We ran PBE+D3(BJ) on a two-dimensional crystal of CuHFCl in R3m (4L) and found that its energy of cleavage is 0.91 J/m².

We ran PET-OMAD-S (machine-learned potential) on the (10-10) surface of Ta2NbC3 in P-3m1 (10.9 Å film) and found that its surface energy is 3.62 J/m².

When a hcp rhodium(10-11) slab (thickness t = 8.3 Å) is calculated with optB88-vdW, the work function φ is 5.10 eV. Experimentally, Rh (phase not stated) has a work function of 4.8 eV (Richardson constant also fitted, thermionic emission).

When a neutral Hf-on-Zr antisite in HfZrC2 in R-3m (28-atom cell) is calculated with DFT-PBE, the average nearest-neighbor outward relaxation at the defect site is -0.012 Å and the largest atomic shift in the host crystal is 0.012 Å.